Computed values

r²SCAN predicts that Ge:In (Fd-3m, [In] = 2.0×10²⁰ cm⁻³, 0.463% of Ge sites) (periodic charge-neutral doping, pristine r2SCAN lattice constants, SOC not included, using the L-valley conduction band edge) (remark: the same calculation in HSE06 missed its lab check) has an increase in the optical gap ΔEg,opt of 0.317 eV, a hole optical effective mass of 0.264 m₀ and an unscreened plasma energy ħω_p of 1.03 eV.
ωB97M-V/SMD//B3LYP-D4 gives the aqueous cleavage of the Zr-N bond of ZrF3-NHZr(OH)3 (a cluster model of the oxidised surface of a nitride of Zr) by HF2⁻ (3 further explicit waters, etchant at 1 mol/L, a path on which the metal first binds the new group) (remark: this method missed its lab check; includes the metal's uptake of water; the metal may hold too few waters; forms with a further bridge, which can be much lower, were left out) a ΔGPC relative to isolated reactants (T = 25 °C) of -308.6 kJ mol⁻¹.
transition-state theory on RPBE//r2SCAN+rVV10 gives the ligand transfer F* + AlCl(CH3)2 → CH3* + AlFCl(CH3), which hands CH3 to a top Al atom (originally bonded to 4 F and 2 O) on AlOF in the amorphous phase (1.39 nm² surface cell) (remark: r2SCAN+rVV10 missed its lab check on barriers; a higher saddle may lie on the way; a lower path may exist; one site of one small amorphous model; other bonds change too; the barrier may be largely the molecule's release from another site; the products lie above the transition state; the starting site has a lower form) a log10 of the rate coefficient in s⁻¹ for crossing the activation barrier from the adsorbed state, 150 °C of -24.8, a log10 of the rate coefficient in s⁻¹ for crossing the activation barrier from the adsorbed state, 250 °C of -17.8 and a log10 of the rate coefficient in s⁻¹ for crossing the activation barrier from the adsorbed state, 350 °C of -13.1.
optB88-vdW//r2SCAN+rVV10 gives the reaction O-[C3H9Si]* + Hf(OtBu)4 → O-Hf(OtBu)3* + [C3H9Si]OtBu (Hf(OtBu)4 = tetrakis(tert-butoxo)hafnium) at a full inhibitor layer of (dimethylamino)trimethylsilane (bound by SiMe3(NMe2) + H* → SiC3H9* + C2H7N; 2.8 per nm²) on amorphous SiO₂ with 4.1 OH/nm² (1.45 nm² supercell) (remark: not checked against measurements; one patch of a glass that a learned potential made; the slab has a lower form) an energy of the transition state with respect to the separated reactants of 1.61 eV, an activation barrier relative to the adsorbed state of 2.81 eV, a reaction energy from the separated reactants to the adsorbed products of 1.36 eV and an E(separated products) − E(separated reactants) of -0.42 eV.
HSE06-D3//r2SCAN+rVV10 gives adsorbed ZrCl₄ on an isolated S-deficient MoS₂ monolayer, one out of every 16 upper-face S atoms being absent (coverage 0.72 × 10¹⁴ cm⁻², molecular state) (remark: not checked against measurements) an adsorption energy E_ads (negative = exothermic) of -0.89 eV.
RPBE//PBE0-D3(BJ) gives the gas-phase reaction Mo2O2Cl6 → 2 MoOCl3 (remark: not checked against measurements; a ground state's spin is unsure) a reaction enthalpy for dissociation at 298 K of 36.9 kJ mol⁻¹.
HSE predicts that a platinum dopant on a zinc site (Pt_Zn) in zinc oxide (ZnO) (defect charge +2, total spin 1, approximate point group C3v) (remark: the ground state is unsure) has a combined contribution of all oxygen atoms to the net spin magnetisation of 0.89 electrons, a combined contribution of all platinum atoms to the net spin magnetisation of 1.06 electrons and a combined contribution of all zinc atoms to the net spin magnetisation of 0.05 electrons.
GGA-PBEsol predicts that randomly placed Ti atoms on Ta sites in TaC (space group Fm-3m) (2.9 per 100 lattice sites, or 6% of the Ta sites) has a crystal density of 14.1 g cm⁻³ and a ΔV/V0 vs. the defect-free crystal with equal site count (uncertainty ≥ 0.5 percentage points) of -0.5 %.
CCSD(T)//ωB97X-D3(BJ) gives the gas-phase dissociative ionization e⁻ + NiF3 → NiF2 + F⁺ + 2 e⁻ (remark: not checked against measurements) a thermochemical threshold Eth(0 K) of 19.08 eV.
LAK on r2SCAN geometries predicts that an O atom (bonded to 2 In, 1 Ga and 1 Zn; 3.74 Å from the defect) at an O vacancy (charge +2; the missing O was bonded to 2 In, 1 Ga and 1 Zn; nearest metals In at 2.3 Å, Zn at 2.4 Å, In at 2.4 Å, Ga at 2.7 Å and Zn at 3.2 Å) in a-InGaZnO₄ obtained at a quenching rate of 3 K ps⁻¹ (remark: such values missed their lab check; a learned potential made the glass) has a C_Q(¹⁷O) of 3.78 MHz.
rev-vdW-DF2 gives CCCC/Mo₃Si(110) (Si-terminated) (remark: this method missed its lab check) a formation energy with CH₄(g) and H₂(g) as reference states of 6.90 eV.
r2SCAN+rVV10 gives MoO2Cl2 adsorbed on a full inhibitor layer of butanal (bound by butanal + H* → C4H9O*; 3.0 per nm²), less one molecule per cell, on hydroxylated monoclinic ZrO₂(-111) with 4.5 bridging OH nm⁻² (1.33 nm² supercell) a minimum interatomic distance between Cl of the adsorbed molecule and Zr of the substrate surface of 2.75 Å, a minimum interatomic distance between O of the adsorbed molecule and Zr of the substrate surface of 2.34 Å, a minimum interatomic distance between Mo of the adsorbed molecule and O of the substrate surface of 1.92 Å, a h(Mo) of the precursor above the uppermost heavy atom of the unperturbed layer of -2.0 Å and a net molecular charge in the adsorbed state (Bader partitioning) of -0.32 e.